## IrRuPt2O8 (space group Immm)
SevenNet-l3i5 (machine-learned potential) results
remark: doubtful: the cell and its end members may not have kept one structure
RuPtO4–IrPtO4 mixing energy (Cmmm endmembers as reference): -1.984 meV atom⁻¹